Calculated properties

Calculations on BaCa(O₂)₂ (No. 2) with an optimally tuned hybrid (PBE-based, with a spin-orbit correction) yield a calculated difference between the minimum direct gap and the fundamental gap with the optimally tuned hybrid functional of 0.00 eV.